DFT results

DFT-r2SCAN predicts that a Ga atom (bonded to 5 O; 3.49 Å from the defect) at interstitial H (charge -1; as a hydroxyl; nearest metals Zn at 2.2 Å, Zn at 2.3 Å, Ga at 2.4 Å, In at 2.7 Å and In at 3.0 Å) in amorphous InGaZnO4 (remark: such values missed their lab check; a learned potential made the glass; it may ionize in a larger cell; metals trap two of the electrons, and in HSE06 such forms are almost never as stable as charge +1; includes a lasting rearrangement of the glass) has a quadrupole coupling C_Q of ⁷¹Ga of 15.7 MHz and a field-gradient asymmetry η of 0.53.

HSE06 on r2SCAN geometries predicts that a Ga atom (bonded to 5 O; 3.58 Å from the defect) at an O vacancy holding one H (charge +1; as H on metal; the missing O was bonded to 3 Ga; nearest metals Ga at 1.7 Å, Ga at 2.5 Å, Ga at 2.6 Å, Ga at 3.6 Å and Ga at 3.6 Å) in amorphous Ga2O3 (remark: such values missed their lab check; a learned potential made the glass; includes a lasting rearrangement of the glass) has a quadrupole coupling C_Q of ⁷¹Ga of -17.6 MHz.